{"compound": "CoSBr", "space_group": "C2/m", "system": "2D sheet, 2L", "method": "r²SCAN+rVV10", "electron affinity χ [eV]": 4.92}
{"compound": "Cs₂HfCl₄Br₂", "space_group": "C2/m", "system": "(100) surface plane, film thickness 19.1 Å", "method": "TM", "electron affinity χ [eV]": 2.31}
{"compound": "Ca₂RuH₆", "space_group": "Fm3̄m", "system": "(111) surface plane, film thickness 12.3 Å", "method": "r²SCAN", "electron affinity χ [eV]": 1.24}
{"compound": "Li₄ZnN₂", "space_group": "R3̄m", "system": "(112̄0) surface plane, film thickness 9.0 Å", "method": "mBEEF", "electron affinity χ [eV]": 2.48}
{"compound": "Cr2O3", "space_group": "Immm", "system": "(010) surface, 5.8 Å film", "method": "r²SCAN", "remark": "not the ground state", "electron affinity χ [eV]": 3.96, "observed": "Cr2O3 (R-3c): electron affinity 3.93 eV"}
{"compound": "Ti₂VO₆", "space_group": "Pnnm", "system": "(100) surface plane, film thickness 9.3 Å", "method": "r²SCAN", "electron affinity χ [eV]": 4.96}
{"compound": "Sr2SnS3", "space_group": "C2/c", "system": "(001) surface, 15.9 Å film", "method": "optB88-vdW", "electron affinity χ [eV]": 1.82}
{"compound": "Tl2PtCl5Br", "space_group": "I4mm", "system": "(100) surface, 13.8 Å film", "method": "BEEF-vdW", "electron affinity χ [eV]": 5.48}
{"compound": "ordered KTe₀.₅Se₁.₅", "space_group": "P2₁/c", "system": "(001) surface plane, film thickness 6.3 Å", "method": "PBEsol", "electron affinity χ [eV]": 3.29}
{"compound": "ordered PbS₀.₂₅Se₀.₂₅Te₀.₅", "space_group": "Cm", "system": "(010) surface plane, film thickness 6.6 Å", "method": "HSE06", "electron affinity χ [eV]": 3.87}
{"compound": "Pb₃Se₂Te", "space_group": "P3̄m1", "system": "(101̄0) surface plane, film thickness 11.4 Å", "method": "r²SCAN+rVV10", "electron affinity χ [eV]": 3.96}
{"compound": "Y₂OS₂", "space_group": "P2₁/c", "system": "(001) surface plane, film thickness 13.4 Å", "method": "GAM", "electron affinity χ [eV]": 3.38}
{"compound": "GeSi₂", "space_group": "I4₁/amd", "system": "(110) surface plane, H-terminated 6.9 Å slab", "method": "r²SCAN", "electron affinity χ [eV]": 3.41}
{"compound": "xenotime holmium orthophosphate", "system": "(110) surface plane, film thickness 4.9 Å", "method": "HISS", "electron affinity χ [eV]": 2.45}
{"compound": "ordered In₀.₅Ga₀.₅S₀.₅Te₀.₅", "space_group": "R3m", "system": "2D sheet, thickness 1 layer", "method": "rVV10", "remark": "doubtful", "electron affinity χ [eV]": 4.89}
{"compound": "CsScS₂", "space_group": "P6₃/mmc", "system": "(112̄0) surface plane, film thickness 5.7 Å", "method": "r²SCAN", "electron affinity χ [eV]": 2.21}